Within DFT-HSE06, C26H31NO3 in P1 is found to have a computed energy gap of 5.25 eV.
Within DFT-r2SCAN, monoclinic AuSbS3 in P2_1/c is found to have a r2SCAN band gap without spin-orbit coupling of 0.91 eV.
monoclinic Y6CO3N2 in C2/m was studied in DFT-r2SCAN, where its E_form equals -2.41 eV atom⁻¹.
trigonal LiInUCl6 in P-31c was studied in r²SCAN+U, where its unsigned on-site spin magnetic moment (U, w/ SOC) equals 1.78 Bohr magnetons and its total spin moment (SOC included) equals 1.90 μB per formula unit.
orthorhombic CsTlNiF6 in Imma was studied in r²SCAN+U, where its energy above the convex hull equals 5 meV atom⁻¹, its density equals 5.34 g/cm^3 and its formation energy per atom including spin-orbit coupling equals -2.365 eV atom⁻¹.
Within r²SCAN+rVV10, Na2MnScTe4 in P2/m is found to have a net magnetic moment μ of 0.50 μ_B/atom.
Within DFT-r2SCAN, tetragonal TaRuRh2 in P4/mmm is found to have a size of the Ru NMR quadrupolar coupling C_Q of 20.9 MHz, a highest pure quadrupole resonance frequency of ruthenium of 6.28 MHz, a V_zz(Rh) of -2.12 ×10²¹ V/m² and an asymmetry parameter of the electric field gradient at Rh of 0.02.
Within DFT-r2SCAN, cubic ScWMn4 in F-43m is found to have a shortest Mn–Mn bond length of 2.50 angstrom, a closest Sc–Mn contact distance of 2.93 angstrom and a closest W–Mn contact distance of 2.93 angstrom.
Within r²SCAN+rVV10, Ba6Bi4O in P4/mnc is found to have an unsigned on-site spin magnetic moment (Bi, w/ SOC) of 0.15 Bohr magnetons.
monoclinic AgIn2Te3At in Cm was studied in r²SCAN shifted to the HSE06 gap with spin–orbit coupling, where its n(0) equals 2.87, its clamped-ion dielectric permittivity ε(∞) equals 8.26, its 589 nm refractive index equals 3.39, its birefringence in the long-wavelength limit equals 0.106, its Δn at 589 nm equals 0.440 and its optical absorption edge at 1 μm⁻¹ (direct transitions only) equals 1.09 eV.
K3SiTe3 in C2/m was studied in r²SCAN+rVV10, where its average partial charge on potassium by Bader partitioning equals 0.80 e, its average partial charge on silicon by Bader partitioning equals 0.75 e and its average partial charge on tellurium by Bader partitioning equals -1.05 e.
Within r²SCAN with spin–orbit coupling, KC2N2I in C2/m is found to have a spin-splitting energy ΔE (VB) of 0.00 meV, a valence-band spin-splitting constant of 0.00 eV Å, a conduction-band spin splitting Δ_c of 0.00 meV and a conduction-band spin-splitting coefficient α of 0.00 eV Å.
monoclinic Cs3P2 in C2/c was studied in DFT-HSE06, where its computed min. direct gap equals 0.32 eV.
orthorhombic V6W5Al in Immm was studied in DFT-r2SCAN, where its D(E_F) with spin-orbit interaction equals 0.71 per eV per atom and its E_coh (SOC) equals 5.89 eV atom⁻¹.
Within DFT-r2SCAN, NaSr3IrO6 in R-3c is found to have an unsigned on-site spin magnetic moment (Ir, w/ SOC) of 0.72 Bohr magnetons.
triclinic CaNbO4 in P-1 was studied in DFT-r2SCAN, where its shear modulus of elasticity equals 38.6 GPa, its modulus of elasticity equals 102 GPa, its negative ratio of transverse to axial strain equals 0.33, its density equals 3.86 g/cm^3, its hydrostatic bulk modulus equals 86.9 GPa and its A_U equals 3.8.